compound; space group; case; method; remark; result
RuI3; P63/mcm, #193; neutral I on the Ru site, 24-atom cell; HSE06+D3(BJ); -; electronic DOS in a window of about ±0.4 eV centered on the Fermi energy 0.260 states/eV per atom
Mg6RhIn2; P31m, #157; Al on the In site, 1 in 12; r2SCAN; doubtful; electronic DOS in a window of about ±0.4 eV centered on the Fermi energy 0.353 states/eV per atom
Bi2Te3-type In2Te3; -; Re on the In site, 1 in 14; PBEsol; -; electronic DOS in a window of about ±0.4 eV centered on the Fermi energy 0.387 states/eV per atom
SrFe2In3; Cmcm; Ga substituting for In (8-fold site), 1 in 12; HSE06; not the ground state; "electronic DOS in a window of about ±0.4 eV centered on the Fermi energy 0.333 states/eV per atom; spin polarization ratio near the Fermi energy -31.18 %; net μ_spin per cell 22.83 μ_B; largest local spin magnetic moment μ_spin 3.062 μ_B"
ZrTiIr; C2/m, #12; -; MS1; -; electronic DOS in a window of about ±0.4 eV centered on the Fermi energy 0.728 states/eV per atom
α-Ta2C; -; S on the C site, 1 in 9; r2SCAN; -; electronic DOS in a window of about ±0.4 eV centered on the Fermi energy 0.319 states/eV per atom
Co5Pt7; Cm; Fe substituting for Co (site 4 of 5), 1 in 15; r2SCAN; -; "electronic DOS in a window of about ±0.4 eV centered on the Fermi energy 0.801 states/eV per atom; spin polarization ratio near the Fermi energy -45.52 %; net μ_spin per cell 38.42 μ_B; largest local spin magnetic moment μ_spin 3.270 μ_B"
Mg2In9Ga; P4/mmm, #123; neutral In vacancy (site 3 of 4), 24-atom cell; optB88-vdW; -; electronic DOS in a window of about ±0.4 eV centered on the Fermi energy 0.445 states/eV per atom